First-principles data

Compound & Case & Theory & Result \\
\hline
N$_2$H$_4$ adsorbed on NH-precovered Mo(110) with 12.5 NH per nm² & surface cell area 1.12 nm² & rev-vdW-DF2 & nearest surface Mo distance from adsorbate N 2.34 Å; N–H bond distance in the adsorbate 1.03 Å; length of the N–N bond in the adsorbed state 1.47 Å \\
N$_2$ adsorbed on the Mo/N-terminated (001) surface of β-Mo$_2$N & - & rev-vdW-DF2 & nearest surface Mo distance from adsorbate N 2.08 Å; length of the N–N bond in the adsorbed state 1.32 Å \\